Computed values

Formula & System & Method & Remark & Rhodium-carbon distance in the activated complex (bond being broken) [angstrom] & C-O bond length in the transition state (forming bond) [angstrom] & abs(ν_imag) at the TS, rigid slab [cm-1] & net atomic Bader charges summed over the adsorbate in the transition state [e] & ZPVE correction to the forward barrier height [eV] \\
\hline
reaction Rh(hfac)(CO)2* + O* → Rh(hfac)(CO)* + CO2* on Rh(111) precovered with 7.6 O per nm² & 1.57 nm² cell, hfac: hexafluoroacetylacetonate & rev-vdW-DF2 & the layer has a lower arrangement that the search missed; the layer rearranges into a higher form than its reference, and a lower one may exist; the search may have missed a lower arrangement of the layer; the barrier may be too low, as DFT didn't follow the whole path; DFT didn't follow the whole path & 2.15 & 1.83 & 344 & -0.67 & -0.04 \\